Simulation summary

Heusler Ni2MnSn [Fm-3m], (110) surface, 4.2 Å film / PET-OMat-S (machine-learned potential) / surface energy 1.25 J/m^2
Al2NP [#156], (11-20)-oriented surface, t_film = 3.5 Å / PET-OMAD-S (machine-learned potential) / surface energy 0.50 J/m^2
AlN (aluminium nitride), (11-20)-oriented surface, t_film = 7.8 Å / MACE-MPA-0 (machine-learned potential) / surface energy 2.13 J/m^2
Sr2NF [R-3m], (11-20) surface, 5.7 Å film / GGA-PBE / surface energy 1.00 J/m^2